First-principles data

We ran HSE06 on r2SCAN geometries on an In atom (bonded to 6 O; 3.56 Å from the defect) at an O vacancy (charge +2; the missing O was bonded to 3 In and 1 Ga; nearest metals In at 2.0 Å, Ga at 2.2 Å, In at 2.4 Å, In at 2.8 Å and Zn at 3.5 Å) in amorphous InGaZnO4 with a low mass density of 4.75 g cm⁻³ (remark: such values missed their lab check, which had only other elements; a learned potential made the glass) and found that its C_Q (e²qQ/h) of ¹¹⁵In is -277 MHz.